Computed values

substitutional magnesium impurity on a host site 4.6 Å below the stepped (211) face of iridium
functional: RPBE on rescaled rev-vdW-DF2 geometries
remark: the same calculation in rev-vdW-DF2 missed its lab check on pure metals
ΔE_sub (Mg from Mg(s), Ir to Ir(s)): -0.49 eV

one rhodium atom incorporated on the titanium sublattice of C54-type TiSi2 at 4.7 Å below the silicon-terminated (111) face, lattice constants ordered a < b < c
functional: rev-vdW-DF2
remark: this method missed its lab check on pure metals; the clean surface is partly reconstructed
ΔE_sub (Rh from Rh(s), Ti to Ti(s)): 0.82 eV

Ga_Co defect 0.1 Å beneath the Co/Si-terminated (100) surface of CoSi
functional: r2SCAN+rVV10 on rescaled rev-vdW-DF2 geometries
remark: the same calculation in rev-vdW-DF2 missed its lab check on pure metals; the slab may have a lower magnetic state; the clean slab may be magnetic
E_sub (Ga from GaH3(g) − 3/2 H2(g), Co to FM bulk Co): -1.29 eV

Pd_Ni defect 4.0 Å beneath the Ni/Si-terminated (111) surface of NiSi, unit cell with b < a < c
functional: r2SCAN+rVV10 on rescaled rev-vdW-DF2 geometries
remark: the same calculation in rev-vdW-DF2 missed its lab check on pure metals
substitution energy ΔE_sub (Pd source: solid Pd, Ni sink: bulk ferromagnetic Ni): 0.26 eV

Ag_Ta in Al3Ta(110) (Al-terminated, site depth 4.0 Å)
functional: BEEF-vdW on rescaled rev-vdW-DF2 geometries
remark: the same calculation in rev-vdW-DF2 missed its lab check on pure metals
ΔE_sub (Ag from Ag(s), Ta to Ta(s)): 1.78 eV

Ga_Cu defect 1.0 Å beneath the Al-terminated (001) surface of θ-CuAl2
functional: BEEF-vdW on rescaled rev-vdW-DF2 geometries
remark: the same calculation in rev-vdW-DF2 missed its lab check on pure metals
substitution energy of Ga for Cu (Ga referenced to gas-phase GaH3 minus 3/2 H2, Cu to solid Cu): -0.88 eV
impurity segregation energy, E(this site) − E(same site type 3.5 Å deep): -0.37 eV

I in place of one Pt atom 2.3 Å below the Pt(111) surface
functional: RPBE on rescaled rev-vdW-DF2 geometries
remark: the same calculation in rev-vdW-DF2 missed its lab check on pure metals
incorporation energy of I in place of Pt (I supplied by gaseous HI minus ½ H2, displaced atom going to crystalline Pt): 2.07 eV
impurity segregation energy, E(this site) − E(same site type 4.6 Å deep): -0.51 eV

single Al antisite atom on the Ni sublattice, 1.4 Å beneath the Al-terminated (100) surface of NiAl
functional: r2SCAN+rVV10 on rescaled rev-vdW-DF2 geometries
remark: the same calculation in rev-vdW-DF2 missed its lab check on pure metals; the clean slab may be magnetic
substitution energy ΔE_sub (Al source: solid Al, Ni sink: bulk ferromagnetic Ni): 1.76 eV

Si/Ti-terminated TiSi(210) with one Ti atom 0.4 Å below the surface replaced by F, axes b < c < a, F relaxes off the site
functional: RPBE on rescaled rev-vdW-DF2 geometries
remark: the same calculation in rev-vdW-DF2 missed its lab check on pure metals
incorporation energy of F in place of Ti (F supplied by gaseous HF minus ½ H2, displaced atom going to crystalline Ti): 1.35 eV
impurity segregation energy, E(this site) − E(same site type 5.1 Å deep): -2.90 eV

single Mg-for-Mo substitution 3.1 Å under the terminating Si plane of tetragonal MoSi2(112)
functional: RPBE on rescaled rev-vdW-DF2 geometries
remark: the same calculation in rev-vdW-DF2 missed its lab check on pure metals; a host atom moved far off its site
ΔE_sub (Mg from Mg(s), Mo to Mo(s)): 2.58 eV
impurity segregation energy, E(this site) − E(same site type 5.0 Å deep): -0.35 eV

Zn_Al defect 4.9 Å beneath the Al/Sc-terminated (111) surface of Al3Sc
functional: r2SCAN+rVV10 on rescaled rev-vdW-DF2 geometries
remark: the same calculation in rev-vdW-DF2 missed its lab check on pure metals
ΔE_sub (Zn from Zn(s), Al to Al(s)): 0.17 eV

Ga in place of one Mo atom in the top plane of the Mo(110) surface
functional: BEEF-vdW on rescaled rev-vdW-DF2 geometries
remark: the same calculation in rev-vdW-DF2 missed its lab check on pure metals
substitution energy of Ga for Mo (Ga referenced to gas-phase GaH3 minus 3/2 H2, Mo to solid Mo): -2.66 eV
impurity segregation energy, E(this site) − E(same site type 4.4 Å deep): -1.23 eV